Task: estimate the DFT (PBEsol) result for trigonal Al$_{5}$GaN$_{6}$ (P31m, no. 157).
Answer: formation energy -1.35 eV per atom

Task: estimate the vdW-DF-cx result for a (110) film of HfRu (about 9 Å thick, with Zr for the outermost Hf).
Answer: theoretical band gap 0.00 eV

Q: What does DFT (PBEsol) give for silicon on the indium site ($\mathrm{Si_{In}}$) in trigonal Cu$_{2}$InGaO$_{4}$ (P$\bar{3}$m1, no. 164) (1 in every 4 substituted)?
A: The lattice constant a is 3.096 Å, the lattice constant c is 11.47 Å, the mean distance from the doped site to its 6 nearest neighbours is 1.828 Å and the change in volume per atom is -3.229 %.

Q: What does HSE06@PBE give for Pb5S2Se3 (C2/m)?
A: The theoretical widest gap near the Fermi level is 0.724 eV and the theoretical gap between filled and empty levels is 0.724 eV.

Q: What does HSE06@PBE give for orthorhombic Sn$_{2}$SiGeO$_{8}$ (Pmmm, no. 47)?
A: The theoretical band gap is 2.89 eV.

Q: What does optB88-vdW give for a 2D form of orthorhombic TaMoSe$_{4}$ (Pmmn, no. 59) (1-layer) (remark: doubtful: it includes the strain energy of another functional's geometry)?
A: The formation energy is -0.64 eV per atom.

Q: What does SevenNet-0 (machine-learned potential) give for mercury on the gallium site ($\mathrm{Hg_{Ga}}$) (site 2 of 2) in tetragonal Ga$_{3}$AlAs$_{4}$ (P$\bar{4}$m2, no. 115) (biaxial ε$_{∥}$ = +1% on (001), doping level 1/12)?
A: The substitution energy is 1.09 eV.

Task: estimate the PBE+D3(BJ) result for a 2D form of monoclinic Mo$_{2}$SSe$_{3}$ (P2$_{1}$/m, no. 11) (1-layer).
Answer: electron effective mass 0.63 electron masses